Computed values

HSE06 run on tetragonal InTiPt6 (P4/mmm, tetragonal) finished: incompressibility = 236 GPa
rVV10 run on monoclinic SiSeH2 (Cm, monoclinic), in the unit cell of SiSH2 finished: average nearest-neighbor distance ⟨dNN⟩ = 1.591 Å, average Se-site bond length (3 nearest neighbors) = 2.432 Å
PBEsol run on Zr4Al3 (P6/mmm) finished: E_form = -0.5 eV/atom
PBEsol run on tetragonal ordered LiMg0.5Zn0.5As (P-4m2, tetragonal) (remark: doubtful) finished: mean high-frequency relative permittivity = 10.02, static refractive index n(0) averaged over directions = 3.166
PBEsol run on MgCd2Zn2Se5 (Imm2) finished: calculated VBM–CBM gap = 1.0 eV
r2SCAN run on orthorhombic HfPSe (Immm, orthorhombic) finished: lowest zone-center optical phonon frequency (negative if imaginary) = 89.25 cm^-1
r2SCAN run on tetragonal CaAgAsO4 (I-4, tetragonal) finished: incompressibility = 50 GPa
BEEF-vdW run on tetragonal Nb4GaSi (I422, tetragonal), in the unit cell of Zr4GaSi finished: density of states within about 0.2 eV of the Fermi energy = 0.836 states/eV per atom
optB88-vdW+SOC run on rhombohedral Zr2VFe3 (R-3m, rhombohedral), P = 12 GPa finished: net magnetization = 0.4 μB per atom
PET-OMAD-S (machine-learned potential) run on tetragonal BaLaIn2 (P4/mmm, tetragonal) finished: E_form = -0.5 eV/atom
PBEsol run on monoclinic ordered Sc0.5In0.5N (C2/m, monoclinic), ε_[001] = +1.2%, uniaxial finished: V/N = 12 Å³/atom
MEAM (force field) run on cubic MnCo7 (Fm-3m, cubic) finished: V/N = 11 Å³/atom
MACE-MPA-0 (machine-learned potential) run on Mn2Ge (P63/mmc), +3% shear strain between [0001] and [11-20] (remark: without LO-TO splitting) finished: highest optical phonon frequency at Γ = 249 cm^-1
LDA run on rhombohedral ordered In0.5Al0.5P0.75Sb0.25 (R3m, rhombohedral) finished: lowest zone-center optical phonon frequency (negative if imaginary) = 42.75 cm^-1
PET-OMat-S (machine-learned potential) run on tetragonal RuCu8 (I4/mmm, tetragonal) finished: V/N = 12 Å³/atom
MS1 run on tetragonal IrPt (P4/nmm, tetragonal) finished: V/N = 14 Å³/atom
r2SCAN run on ZrAu (P4/mmm) finished: density of states within about 0.2 eV of the Fermi energy = 1.063 states/eV per atom, Fermi velocity averaged over the Fermi surface = 5.258 10⁵ m/s, Drude plasma energy ħω_p averaged over directions = 6.970 eV, in-plane Drude plasma frequency = 7.276 eV, c-axis Drude plasma frequency = 6.314 eV, direction-averaged resistivity scaling figure of merit (ρ0λ) = 6.274 10⁻¹⁶ Ω m²
r2SCAN run on rhombohedral Ca2Pt3Rh (R-3m, rhombohedral) finished: V/N = 18 Å³/atom
PET-MAD-S 1.6 (machine-learned potential) run on K2CuBr (Cmcm) (remark: without LO-TO splitting) finished: highest optical phonon frequency at Γ = 224 cm^-1
DD-r2SCANH run on triclinic ordered AgGaSe0.5S0.5Te (P1, triclinic) finished: calculated minimum direct band gap = 1.583 eV
HSE06 run on tetragonal LaSn2 (I41/amd, tetragonal) finished: calculated VBM–CBM gap = 0.0 eV
r2SCAN run on SrSn2Sb2 (R-3m), on the lattice of SrAl2Sb2 finished: density of states within about 0.2 eV of the Fermi energy = 0.310 states/eV per atom
PBEsol run on Ge5C (P21), +1.5% uniaxial strain along [010] finished: lowest zone-center optical phonon frequency (negative if imaginary) = 40.72 cm^-1
optB88-vdW run on Mg2ZnO3 (C2/m) finished: calculated minimum direct band gap = 3.604 eV
r2SCAN+rVV10 run on rhombohedral ScInSb2Se6 (R3m, rhombohedral) finished: electron effective mass = 0.48 m_e
PBEsol run on orthorhombic Y2PdCdAl4 (Amm2, orthorhombic) finished: θD from elastic constants = 388.5 K
LDA run on orthorhombic MgScTiCSn (Pmmm, orthorhombic) finished: V/N = 16 Å³/atom
PET-OMat-S (machine-learned potential) run on In4GaN5 (Imm2) finished: VRH shear modulus G = 63.10 GPa, modulus of elasticity (Hill average) = 162.2 GPa, νH = 0.285, empirically estimated Vickers hardness = 9.528 GPa, aggregate compressional wave velocity VP = 5.655 km/s, transverse wave speed cT in a polycrystalline solid = 3.101 km/s
r2SCAN run on rhombohedral Ba2LaNbO6 (R-3, rhombohedral), biaxially strained by -0.8% in the (0001) plane finished: lattice parameter a = 6.109 Å, lattice constant c = 14.93 Å, density = 6.221 g cm⁻³, average nearest-neighbor distance ⟨dNN⟩ = 2.177 Å, minimum first-shell distance around Nb = 2.000 Å, longest center-to-vertex distance in the Nb coordination polyhedron = 2.000 Å
PBEsol run on rhombohedral ordered PbHf0.5Ti0.5O3 (R3, rhombohedral), in the unit cell of Pb2HfZrO6 finished: static εr = 26
r2SCAN run on cubic Ba2ZrPbO6 (Fm-3m, cubic), ε_[111] = -1%, uniaxial (remark: without LO-TO splitting) finished: highest optical phonon frequency at Γ = 755 cm^-1
LDA run on YMo5 (P4/mmm), on the lattice of ScMo5 finished: density of states within about 0.2 eV of the Fermi energy = 0.758 states/eV per atom